Computed values

When oxygen atom adsorbed on Ni/Si-terminated NiSi (111) at a CO precoverage of 8.6 per nm² (surface cell area 1.16 nm²) is calculated with rev-vdW-DF2 (remark: the surface itself rearranges; the layer rearranges into a higher form than its reference, and a lower one may exist), the net atoms-in-molecules (AIM) charge of the adsorbate is -1.61 e, the work function shift upon adsorption is 0.06 eV and the harmonic ν_max of the adsorbate is 629 cm^-1.
We ran rev-vdW-DF2 on IrF6 adsorbed on F-precovered Ir(211) with 11.0 F atoms per nm² (surface cell area 1.09 nm²) (remark: the layer rearranges into a higher form than its reference, and a lower one may exist) and found that its net atoms-in-molecules (AIM) charge of the adsorbate is -0.78 e, its work function shift upon adsorption is 0.53 eV and its harmonic ν_max of the adsorbate is 662 cm^-1.
When CF2C(O)CC(CF2)O adsorbed on η2-CuAl(001) terminated by Al and Cu (axes b < c < a) is calculated with rev-vdW-DF2, the net atoms-in-molecules (AIM) charge of the adsorbate is -2.82 e, the work function shift on adsorption at 1 adsorbate per 1.48 nm² is 0.87 eV and the harmonic ν_max of the adsorbate is 1567 cm^-1.
We ran rev-vdW-DF2 on CHC(CH)O adsorbed on RuAl(110) exposing both Al and Ru atoms and found that its net atoms-in-molecules (AIM) charge of the adsorbate is -1.35 e, its work function shift on adsorption at 1 adsorbate per 1.01 nm² is 0.54 eV and its harmonic ν_max of the adsorbate is 2933 cm^-1.
When Rh(CH2CHCH2)(CO) on Al/Rh-terminated RhAl(110) with 4.0 preadsorbed Al(CH3) per nm² (surface cell area 1.01 nm²) is calculated with rev-vdW-DF2, the net atoms-in-molecules (AIM) charge of the adsorbate is -0.93 e, the work function shift upon adsorption is -0.12 eV and the harmonic ν_max of the adsorbate is 3126 cm^-1.
When CH2CH2OH adsorbed on Mo(110) precovered with 1.1 PhMe per nm² (surface cell area 1.75 nm²) is calculated with rev-vdW-DF2, the net atoms-in-molecules (AIM) charge of the adsorbate is -0.52 e, the work function shift upon adsorption is -0.34 eV and the harmonic ν_max of the adsorbate is 3569 cm^-1.
We ran rev-vdW-DF2 on C* on O-precovered, Si-terminated tetragonal WSi2(112) (12.1 O/nm²) (surface cell area 1.24 nm²) (remark: the surface itself rearranges; the layer rearranges into a higher form than its reference, and a lower one may exist; may include a further rebuilding of the surface) and found that its net atoms-in-molecules (AIM) charge of the adsorbate is -1.68 e, its work function shift upon adsorption is 0.37 eV and its harmonic ν_max of the adsorbate is 836 cm^-1.
We ran r²SCAN+rVV10 on WF6 adsorbed on AlN(10-10) whose surface Al and N atoms each bind a single F and a single H, respectively (adsorbed without dissociation, 1.08/nm²) and found that its net QTAIM charge of the adsorbate is -0.01 e and its VL shift upon adsorption is -0.31 eV.
When SiH2Cl2 on the (2×2) reconstruction of GaAs(100) with mixed As-S dimers on top (adsorbed without dissociation, 0.78/nm²) is calculated with r²SCAN+rVV10, the net QTAIM charge of the adsorbate is -0.02 e and the VL shift upon adsorption is -0.43 eV.
We ran r²SCAN+rVV10 on CF2 adsorbed on InP(100)-(2×2), ending in P dimers with one H each (coverage 0.72 per nm², intact) (remark: at best metastable, as a reacted form is lower in r2SCAN+rVV10; a bond of the surface opens) and found that its net QTAIM charge of the adsorbate is -0.96 e and its VL shift upon adsorption is 0.25 eV.
We ran rev-vdW-DF2 on HCOOH adsorbate on Ru(10-15) predosed with 1.2 dmbd per square nanometre (1.69 nm² cell, dmbd: 2,3-dimethylbutadiene) (remark: an adsorbed state may be short-lived) and found that its net atoms-in-molecules (AIM) charge of the adsorbate is -0.50 e, its work function shift upon adsorption is -0.04 eV and its harmonic ν_max of the adsorbate is 3537 cm^-1.
We ran rev-vdW-DF2 on SiCl4 adsorbed on Si-terminated CoSi2(111) precovered with 3.4 acac per nm² (1.49 nm² cell, acac: acetylacetonate) (remark: the surface itself rearranges; the layer rearranges into a lower form than its reference; the layer has a lower arrangement that the search missed) and found that its net atoms-in-molecules (AIM) charge of the adsorbate is -0.02 e, its work function shift upon adsorption is 0.08 eV and its harmonic ν_max of the adsorbate is 587 cm^-1.
When Co(acac)3 adsorbed on Co/Si-terminated CoSi(100) precovered with 1.9 N(CH3)2 per nm² (1.56 nm² cell, acac: acetylacetonate) is calculated with rev-vdW-DF2, the net atoms-in-molecules (AIM) charge of the adsorbate is -0.96 e, the work function shift upon adsorption is -0.69 eV and the harmonic ν_max of the adsorbate is 3138 cm^-1.
We ran r²SCAN+rVV10 on SiMe3(NMe2) adsorbed on α-cristobalite SiO2(101) with 4.9 Si-H per nm² (adsorbed without dissociation, 0.61/nm²) and found that its net QTAIM charge of the adsorbate is 0.01 e and its VL shift upon adsorption is -0.07 eV.
We ran r²SCAN+rVV10 on EtSH adsorbed on fluorinated monoclinic ZrO2(001), with 7.5 bridging F per nm² (adsorbed without dissociation, 0.93/nm²) and found that its net QTAIM charge of the adsorbate is 0.12 e and its VL shift upon adsorption is -0.59 eV.
We ran rev-vdW-DF2 on AlH(CH3)2 adsorbed on Al-terminated θ-CuAl2(001) precovered with 3.8 (Cp) per nm² (surface cell area 1.83 nm²) (remark: the surface itself rearranges; an adsorbed state may be short-lived; the search may have missed a lower arrangement of the layer) and found that its net atoms-in-molecules (AIM) charge of the adsorbate is -0.01 e, its work function shift upon adsorption is 0.40 eV and its harmonic ν_max of the adsorbate is 2999 cm^-1.